PdPtSn₄ (space group P4/mmm, No. 123)
functional: DFT-r2SCAN
remark: metallic, and in good metals electrons carry most of the heat
Wiedemann–Franz estimate of κe at room temperature: 59 W/(m K)
K/G: 3.68
longitudinal speed of sound: 3.76 km s⁻¹
S-wave velocity VS: 1.68 km s⁻¹
mean sound speed: 1.90 km s⁻¹
Debye temp.: 200 K
κph,min: 0.50 W/(m K)

Cu3VO6 (space group Cmc21)
functional: DFT-HSE06
highest Cu on-site moment magnitude within atom-centered spheres: 0.75 μ_B

Ba₂TeSe₂ (space group I4/mmm, No. 139)
functional: r2SCAN+rVV10
electron effective mass: 0.43 m₀

(NH4)2(N2H6)(SO4)2 (space group P-1)
functional: r2SCAN + SOC
valence-band spin-splitting energy: 0.00 meV
linear spin-splitting coefficient for holes: 0.00 eV Å
conduction band spin-splitting energy: 0.00 meV
spin-splitting coefficient α for conduction electrons: 0.00 eV Å

ScPt (space group Pnma, No. 62)
functional: DFT-r2SCAN
density of electronic states at εF: 0.56 per eV per atom

Tl₂Mn₂ZrSe₄ (space group C2/m, No. 12)
functional: DFT-r2SCAN
formation energy per atom: -0.90 eV/atom

ScPt₂Si₂ (space group P4/nmm, No. 129)
functional: DFT-r2SCAN
elastic shear modulus: 49.4 GPa
Young's modulus: 135 GPa
Poisson coefficient: 0.37
ρ_calc: 10.1 g cm⁻³
B: 172 GPa
universal anisotropy index A^U: 0.67

Rb₃SrZn₂F₉ (space group P3̄m1, No. 164)
functional: DFT-HSE06
calculated bandgap: 7.08 eV